| Crystal | Symmetry | Case | Method | Remark | Result |
|---|---|---|---|---|---|
| monoclinic RbZn(HSeO<sub>3</sub>)<sub>2</sub>Cl | P2/c | electron transport | r2SCAN+SOC | - | Seebeck coefficient at 900 K and a carrier concentration of 1e+18 cm⁻³ -712 uV/K; Seebeck coefficient at 900 K and a carrier concentration of 1e+19 cm⁻³ -514 uV/K; Seebeck coefficient at 900 K and a carrier concentration of 1e+20 cm⁻³ -320 uV/K; Seebeck coefficient at 900 K and a carrier concentration of 1e+21 cm⁻³ -153 uV/K |
| monoclinic La<sub>4</sub>N<sub>2</sub>Te<sub>2</sub>Se | C2/m | electron transport | r2SCAN+SOC | The undoped crystal's own electrons and holes change the coefficient by 10 μV/K or more up to 10¹⁸ per cm³ at 900 K, and the second set's often at heavier doping and lower temperature too. Those values hang on the gap, and on giving electrons and holes the same relaxation time. r2SCAN usually makes a gap too narrow. HSE06 gives these bands a gap of 1.21 eV | Seebeck coefficient at 900 K and a carrier concentration of 1e+18 cm⁻³ -351 uV/K; Seebeck coefficient at 900 K and a carrier concentration of 1e+19 cm⁻³ -472 uV/K; Seebeck coefficient at 900 K and a carrier concentration of 1e+20 cm⁻³ -281 uV/K; Seebeck coefficient at 900 K and a carrier concentration of 1e+21 cm⁻³ -85 uV/K |
| monoclinic Ba<sub>6</sub>Te<sub>5</sub>Se | C2/m | electron transport | HSE06+SOC | - | Seebeck coefficient at 900 K and a carrier concentration of 1e+18 cm⁻³ -627 uV/K; Seebeck coefficient at 900 K and a carrier concentration of 1e+19 cm⁻³ -429 uV/K; Seebeck coefficient at 900 K and a carrier concentration of 1e+20 cm⁻³ -235 uV/K; Seebeck coefficient at 900 K and a carrier concentration of 1e+21 cm⁻³ -79 uV/K |
| orthorhombic Ba<sub>2</sub>YGaTe<sub>5</sub> | Cmc2<sub>1</sub> | electron transport | r2SCAN+SOC | The undoped crystal's own electrons and holes change the coefficient by 10 μV/K or more up to 10¹⁸ per cm³ at 600 K and up to 10¹⁹ at 900 K, and the second set's often at heavier doping and lower temperature too. Those values hang on the gap, and on giving electrons and holes the same relaxation time. r2SCAN usually makes a gap too narrow. HSE06 gives these bands a gap of 0.82 eV | Seebeck coefficient at 900 K and a carrier concentration of 1e+18 cm⁻³ -231 uV/K; Seebeck coefficient at 900 K and a carrier concentration of 1e+19 cm⁻³ -310 uV/K; Seebeck coefficient at 900 K and a carrier concentration of 1e+20 cm⁻³ -154 uV/K |